Simulation summary

Within rev-vdW-DF2, In-doped Ru(0001) (one substitutional dopant, site 2.1 Å below the surface) is found to have a height of In relative to the top atomic plane of the clean surface of -2.04 Å, an off-site displacement of In of 0.01 Å, a shortest In–Ru distance of 2.69 Å, a Bader effective charge of In of 0.56 e and a maximal displacement magnitude among host atoms of 0.12 Å.
Within rev-vdW-DF2, substitutional In at a lattice site 4.0 Å below the stepped Mo(321) surface is found to have a height of In relative to the top atomic plane of the clean surface of -3.99 Å, an off-site displacement of In of 0.02 Å, a shortest In–Mo distance of 2.79 Å, a Bader effective charge of In of -0.06 e and a maximal displacement magnitude among host atoms of 0.11 Å.
In-substituted Ir(100) (one host atom replaced in the top layer) was studied in rev-vdW-DF2 (remark: the real surface reconstructs, unlike this one), where its height of In relative to the top atomic plane of the clean surface equals 0.63 Å, its off-site displacement of In equals 0.63 Å, its shortest In–Ir distance equals 2.85 Å, its Bader effective charge of In equals 0.64 e and its maximal displacement magnitude among host atoms equals 0.05 Å.